o-hafnium dioxide (Pca21), oxygen interstitial (O_{i}), most favourable atomic arrangement for each defect charge
functional: r²SCAN
remark: not checked against measurements
lowest principal value of the elastic dipole (positive if it expands the crystal) (charge 0): 1.2 eV
middle principal value of the elastic dipole (positive if it expands the crystal) (charge 0): 10.0 eV
highest principal value of the elastic dipole (positive if it expands the crystal) (charge 0): 16.4 eV